Computed values

## beta-Ga$_2$O$_3$ in C2/m, point defect $\mathrm{Ca_{Ga}}$, charge state 0, total spin 1/2, Ga site with CN = 6 (avg. Ga–O 2.00 Å), point group ≈ C1
r2SCAN on HSE06 geometries results
total spin population on the Ca atoms: 0.00 electrons
total spin population on the Ga atoms: -0.02 electrons
total spin population on the O atoms: 1.02 electrons